Computed values

According to DFT (r2SCAN), the 193Ir Mössbauer parameters of HfTiCoIr (space group F-43m, No. 216) has a δ(Ir) relative to metallic Ir of 2.11 mm/s and an Ir Mössbauer ΔE_Q of 0.00 mm/s. At the DFT (r2SCAN) level, the 193Ir Mössbauer parameters of CrNi2Ir (space group I-4m2, No. 119) shows a δ(Ir) relative to metallic Ir of 1.27 mm/s. At the DFT (r2SCAN) level, the 193Ir Mössbauer parameters of Y3Mg3IrCuAl (space group P-6, No. 174) shows a δ(Ir) relative to metallic Ir of 2.24 mm/s. According to DFT (r2SCAN), the 193Ir Mössbauer parameters of ScCoIrSi2 (space group I-4m2, No. 119) has a δ(Ir) relative to metallic Ir of 0.61 mm/s. At the DFT (r2SCAN) level, the 193Ir Mössbauer parameters of Co2IrPt (space group R-3m, No. 166) shows a δ(Ir) relative to metallic Ir of 0.61 mm/s. At the DFT (r2SCAN) level, the 193Ir Mössbauer parameters of Nb4Ru5Ir4 (space group I4/m, No. 87) shows a δ(Ir) relative to metallic Ir of 0.82 mm/s. At the DFT (r2SCAN) level, the 193Ir Mössbauer parameters of Ti3Ni2Ir (space group Cmmm, No. 65) shows a δ(Ir) relative to metallic Ir of 1.72 mm/s. At the DFT (r2SCAN) level, the 193Ir Mössbauer spectrum of Rh3Ir2Zn (space group P4/mmm) shows a δ(Ir) relative to metallic Ir of 0.49 mm/s.